HfNb2MoO6 in R3, no. 146 | r²SCAN (remark: doubtful) | ΔHf: -2.4 eV/atom
In6P4AsSb in P3m1, no. 156, neutral Sb on the In site (site 5 of 6), 36-atom simulation cell | rSCAN (remark: doubtful) | total magnetic moment per cell: 0.000 μB
Al6BP7 in R3m, As substituting for P (site 4 of 7), 1 in 21 | r²SCAN+D3(BJ) | energy of substitution: 0.4 eV
Sr2Rh3PtGa4 in P-4m2, no. 115, Sn-on-Ga substitution (site 2 of 3), 1/16 substitution | GGA-PBEsol | energy of substitution: 0.2 eV
Mg3Zn2Sn (110) in P4/mmm, no. 123, thickness t = 7.0 Å | LDA (remark: doubtful: it includes the strain energy of another functional's geometry) | surface energy: 0.7 J/m²
Cu3Ag4AuAl in Cm, no. 8 | SG4 | calculated Eg: 0.0 eV
Ca2PbSnO6 in P21/c | HSE | ΔHf: -2.0 eV/atom
Hf4Zr2CN5 in C2/m, no. 12, neutral Hf-site vacancy, 36 atoms per supercell, pure elements as reference | r²SCAN (remark: doubtful) | energy of formation: 2.6 eV